Q: What does r2SCAN+rVV10 give for GaMg2AgS4 (space group #31)?
A: The mass density is 3.35 g/cm3, the signed distance to the hull of all other phases (positive above) is 27 meV/atom and the cohesive energy is 3.90 eV/atom.

Q: What does r2SCAN+rVV10 give for InRb2Te2 (space group #14)?
A: The mass density is 4.31 g/cm3, the signed distance to the hull of all other phases (positive above) is 25 meV/atom and the cohesive energy is 2.84 eV/atom.

Task: estimate the r2SCAN+rVV10 result for MgCu2SiSeS3 (space group #8).
Answer: mass density 3.84 g/cm3, signed distance to the hull of all other phases (positive above) 20 meV/atom and cohesive energy 4.14 eV/atom

Task: estimate the rev-vdW-DF2 result for Rb2OsO2F4 (space group I4/mmm).
Answer: mass density 4.84 g/cm3 and signed distance to the hull of all other phases (positive above) 24 meV/atom

Task: estimate the DFT-r2SCAN result for Pd5Hf (space group #65).
Answer: mass density 12.65 g/cm3, signed distance to the hull of all other phases (positive above) -16 meV/atom, cohesive energy 5.13 eV/atom and DOS at E_F 0.29 per eV per atom

Task: estimate the DFT-r2SCAN result for V6Mo5Ir (space group Immm).
Answer: mass density 9.56 g/cm3, signed distance to the hull of all other phases (positive above) 7 meV/atom, cohesive energy 5.53 eV/atom and DOS at E_F 0.51 per eV per atom

Q: What does DFT-r2SCAN give for Sc3Sb2Se (space group #164)?
A: The mass density is 5.34 g/cm3, the signed distance to the hull of all other phases (positive above) is 25 meV/atom, the cohesive energy is 4.62 eV/atom and the DOS at E_F is 0.33 per eV per atom.

Q: What does r2SCAN+rVV10 give for Ni3Co4 (space group #146)?
A: The mass density is 9.30 g/cm3, the signed distance to the hull of all other phases (positive above) is 27 meV/atom, the cohesive energy is 4.95 eV/atom and the DOS at E_F is 0.74 per eV per atom.